r²SCAN predicts that AgO (space group P42/mmc, #131) (+1.6% biaxial strain in the (001) plane) has an electronic density of states near the Fermi level (within about 0.2 eV) of 0.420 states/eV per atom, an average Fermi velocity of 3.707 10⁵ m/s, a strain energy of 2.243 meV/atom and an average in-plane stress (σ_xx + σ_yy)/2 (tensile > 0) of 1.788 GPa.